Simulation summary

| formula | symmetry | system | functional | remark | result |
|---|---|---|---|---|---|
| SiHI$_{2}$* → SiI$_{2}$* + H* on the Ni/Si-terminated NiSi(010) surface (lattice parameters b < a < c) | - | - | r²SCAN+rVV10//rev-vdW-DF2 | the same calculation in rev-vdW-DF2 missed its lab check; a bond is so stretched that an adsorbate may be little more than its pieces; the barrier may be far too high, as the path may not begin at the reactant's lowest pose | activation barrier relative to the adsorbed reactant 0.25 eV |
| atomic N adsorbed on hydroxylated β-Ga2O3(010), with 5.8 terminal OH and 5.8 bridging OH per nm² | - | coverage 0.73 per nm² | ωB97M-V//r²SCAN+rVV10 | not checked against measurements; at best metastable, as a reacted form is lower in r2SCAN+rVV10; a bond of the surface opens | E$_{ads}$ (negative for stable adsorption) -1.01 eV; E(adsorbate/surface) − E(surface) − ½E(N$_{2}$) 4.00 eV |
| Ti | P6$_{3}$/mmc | Nb substituting for Ti at the I2 intrinsic stacking fault on (0001) | r2SCAN | not checked against measurements | segregation energy at the site closest to the fault plane (negative = bound) -0.222 eV |
| SrGaSn | P6$_{3}$/mmc | r2SCAN structure | HSE06 + Boltzmann transport with a constant mean free path | not checked against measurements | three-axis average of the transverse orbital MR at a field-mean free path product of 100 T nm 1.0 %; three-axis average of the transverse orbital MR at a field-mean free path product of 1000 T nm 64 %; longitudinal Lorentz-force magnetoresistance Δρ/ρ$_{0}$ (three-axis mean, B × mean free path = 100 T nm) 0.20 %; longitudinal Lorentz-force magnetoresistance Δρ/ρ$_{0}$ (three-axis mean, B × mean free path = 1000 T nm) 5.3 % |